Calculated properties

## Ta(110)–ZnO(10−10) interface
r²SCAN+rVV10 results
spacing: 1.92 Å

## tetragonal Cu2CdGeSe4(001) with a cubic GaAs(100) overlayer
r²SCAN+rVV10 with HSE06 band edges results
valence offset (film less substrate): 0.96 eV
conduction offset (film less substrate): 1.43 eV

## Pmn21 AgCu2PS4(010) on P-4m2 CdZnTe2(100) [zincblende (110)]
r²SCAN+rVV10 results
work of separation: 0.43 J/m²
shortest distance across: 2.62 Å
interface dipole: 0.17 eV

## Cmc21 Cs2S3(010) on F-43m ZnS(110)
r²SCAN+rVV10 results
work of separation: 0.18 J/m²
shortest distance across: 3.59 Å
interface dipole: -0.80 eV

## F-43m GaP(110) on Ama2 Sr2GeSe4(100)
r²SCAN+rVV10 with HSE06 band edges results
valence offset (film less substrate): 1.06 eV
conduction offset (film less substrate): 0.63 eV

## RuZn3 in contact with ZnO(0001)
r²SCAN with HSE06 band edges results
remark: this method failed its lab check
electron barrier: -0.41 eV
hole barrier: 2.91 eV

## trigonal ZrS2(0001)/rhombohedral Ca2Pt3O8(0001) stack
r²SCAN+rVV10 results
work of separation: 0.58 J/m²
shortest distance across: 3.02 Å
interface dipole: 2.41 eV

## pyrochlore Lu2Sn2O7(110)/cubic Cu3VS4(110) stack
r²SCAN+rVV10 results
shortest distance across: 1.87 Å

## Ba0.5Pb0.5Hf0.75Sn0.25O3/PbHfO3 on Ba0.5Pb0.5Hf0.75Sn0.25O3(001)
a dielectric-dependent hybrid with spin–orbit coupling results
remark: this method failed a lab check: barrier for electrons
electron barrier from the first layer into the second: -0.712 eV

## CuPd(110)–AlF3(01−12) interface
r²SCAN+rVV10 results
remark: this method failed a lab check: a work of adhesion's change between two substrates
work of separation: 0.39 J/m²
work of adhesion (at most twice the metal's surface energy): 0.39 J/m²
contact angle: 143 degrees

## cubic TbHg(110)/monoclinic As2Se3(010) interface
r²SCAN+rVV10 with HSE06 band edges results
remark: this method failed a lab check: a barrier's change between two metals on one substrate; 4f levels left out
electron barrier: 0.93 eV
hole barrier: 1.03 eV

## Al in contact with CdZnTe2(001)
r²SCAN results
interface energy: 0.82 J/m²

## Pnma PtSi(100) on P21/c NdPO4(001)
r²SCAN+rVV10 results
remark: this method failed a lab check: work of separation
work of separation: 0.88 J/m²

## TaPt3 on 6H-SiC(000-1)
r²SCAN results
interface energy: 1.25 J/m²

## ScB12 in contact with InP(110)
r²SCAN results
interface energy: 1.63 J/m²

## tetragonal AlInP2(100) [zincblende (110)] with a tetragonal AlGaAs2(112) [zincblende (110)] overlayer, coincidence cell 4
r²SCAN+rVV10 results
remark: not checked against measurements
valence offset (film less substrate): 0.36 eV
conduction offset (film less substrate): -0.07 eV

## solid solution of oxygen in nickel at a temperature of 700 K
r²SCAN results
free energy of segregation to grain boundaries: -1.430 eV
segregation energy at the deepest site: -1.776 eV
volume added per dissolved atom: 12.342 Å³

## ErPt3 in contact with BAs(001)
r²SCAN with HSE06 band edges results
remark: this method failed its lab check; 4f levels left out
electron barrier: 1.36 eV
hole barrier: 0.41 eV

## a-Y0.6Dy0.4O1.5 deposited on 4H-SiC
dielectric-dependent PBE0 results
remark: a learned potential made the glass; 4f levels left out
computed insulator gap: 5.497 eV

## Ir(001)–BaO(001) interface
r²SCAN+rVV10 results
spacing: 2.21 Å

## Si0.6875Ge0.3125/Ge0.96875Sn0.03125 on Si0.0625Ge0.9375(001)
HSE06 with spin–orbit coupling results
electron barrier from the first layer into the second: 0.475 eV
hole barrier from the first layer into the second: -0.471 eV
computed first layer's gap: 0.607 eV
computed second layer's gap: 0.610 eV

## P42/mbc PdSe(100) on R3m InSe(0001)
r²SCAN+rVV10 results
work of separation: 0.39 J/m²
shortest distance across: 2.63 Å
interface dipole: 0.31 eV

## crystalline TiWN2 in contact with a-ZrO2, with 4.5 O/nm² at the interface
r²SCAN with HSE06 band edges results
remark: a learned potential made the glass; doubtful
hole barrier: 3.387 eV

## tetragonal InGaAs2(100) [zincblende (110)] with a cubic AlAs(110) overlayer, coincidence cell 3
r²SCAN+rVV10 results
remark: this method missed its lab check
valence offset (film less substrate): -0.71 eV
conduction offset (film less substrate): 0.73 eV